cubic CsK3Na4Se4 in P-43m / RPBE / electron effective mass 0.30 m_e
triclinic Ba4Si3GeO12 in P1 / vdW-DF-cx / calculated band gap 4.3 eV
monoclinic BiSbSTe2 (010) surface in Pm, 10.5 Å thin film / PBEsol / surface energy 0.4 J/m2
trigonal MgZnO2 in P3m1, neutral O monovacancy (V_{O}) (site 1 of 6), 48-atom cell, μ_i = μ_i(pure element) / SevenNet-l3i5 (machine-learned potential) / formation energy 6.7 eV
monoclinic InAlGa2O6 in Cm / PBE / electron effective mass 0.26 m_e
NaCl-type hafnium carbide, N dopant on a C site (N_{C}), substituted fraction x = 1/16 / PBE / density of states within about 0.4 eV of the Fermi level 0.141 states/eV per atom
tetragonal indium bismuthide in P4/nmm / PBEsol / mean Fermi velocity 6.673 10⁵ m/s
Zr2CS MAX phase in P63/mmc / r2SCAN / density of states within about 0.4 eV of the Fermi level 0.230 states/eV per atom
cadmium gallate spinel / LDA / formation energy -2.0 eV/atom [experiment: formation enthalpy -324.1 kcal/mol (298 K)]
α-tin monosulfide (010) surface in Pnma, 8.1 Å thin film / PET-OMat-S (machine-learned potential) / surface energy 0.3 J/m2
SnSi5 in P3m1 / r2SCAN / lattice constant a 3.976 Å / lattice constant c 9.780 Å
rock-salt RbF in Fm-3m, (001) surface, 11.2 Å film / PBEsol / calculated smallest direct gap 5.041 eV [experiment: bulk RbF (rock salt, Fm-3m): band gap 10.3 eV (mostly low-temperature values)]
MoSiC2 in P3m1, (11-20) surface, 6.2 Å film / r2SCAN / mean distance to the nearest neighbour 1.873 Å / distance between the film's outermost nuclei 4.942 Å / shortest distance between two atoms 1.792 Å
orthorhombic AlGa3As2P2 in Cmm2 / GW (G0W0@PBE) / calculated band gap 1.7 eV
BiSbTe3, nanosheet / LAK / electron affinity 4.1 eV
Ruddlesden-Popper Ba2SnO4 in I4/mmm, (001) surface, 19.9 Å film / PBEsol / ionization potential 3.8 eV
trigonal Cd2ZnSeTe2 in P3m1 / PET-OMat-S (machine-learned potential) / volume 32 Å³/atom
KI in Pm-3m, (110) surface, 12.3 Å film / PBE+D4 / electron affinity 2.0 eV [experiment: KI (Fm-3m): electron affinity 1.1 eV]
delta-titanium hydride / r2SCAN / density of states within about 0.2 eV of the Fermi level 0.557 states/eV per atom / mean Fermi velocity 1.964 10⁵ m/s
monoclinic OsCoSb4 (110) surface in P2/m, 8.5 Å thin film / PET-OMat-S (machine-learned potential) / surface energy 0.8 J/m2
tetragonal CoNiSi4 (101) surface in P4/mmm, 12.4 Å thin film / SevenNet-0 (machine-learned potential) / surface energy 0.8 J/m2
copper / revPBE / bulk modulus 128 GPa [experiment: bulk modulus 140 GPa (fcc)]
PbGe3TeSe3 in Cm / PBE / density 5.826 g/cm³ / mean distance to the nearest neighbour 2.711 Å / lattice constant a 8.791 Å / lattice constant b 8.299 Å / lattice constant c 6.218 Å / β of the conventional cell 97.11 °
monoclinic ScGa2Al3N6 in Cm, neutral Sc-on-Ga antisite (Sc_{Ga}) (site 1 of 2), simulation box of 36 atoms / r2SCAN0 / calculated widest gap near the Fermi level 5.664 eV / calculated gap between filled and empty levels 5.664 eV
rhombohedral PbSiS3 in R3c / PBEsol / volume 27 Å³/atom
monoclinic CdSn5O6 in Pm / PBE+D3(BJ) / density of states within about 0.4 eV of the Fermi level 0.100 states/eV per atom
stumpflite (PtSb), (11-20) slab, 8.5 Å thin film / PBE / mean distance to the nearest neighbour 2.691 Å / distance between the film's outermost nuclei 6.397 Å / shortest distance between two atoms 2.644 Å
monoclinic lanthanum yttrium oxide (010) surface in P21/m, 5.6 Å thin film / HSE06@PBE / calculated band gap 3.8 eV
SnSi5C6 in P3m1, neutral C interstitial, 36-atom cell, from the pure elements / PBE+D3 (remark: doubtful: it includes the strain energy of another functional's geometry) / formation energy 5.1 eV
monoclinic Pd2Te2SeS in Pm, P dopant on a Se site (P_{Se}), substituted fraction x = 1/4 / MACE-MPA-0 (machine-learned potential) / substitution energy 0.6 eV
B1 indium nitride (110) surface, 11.5 Å thin film / PBE+D4 (remark: doubtful: it includes the strain energy of another functional's geometry) / surface energy 1.9 J/m2
tetragonal MnCoAs in P4/nmm / PBEsol / largest spin moment on one atom 2.923 μB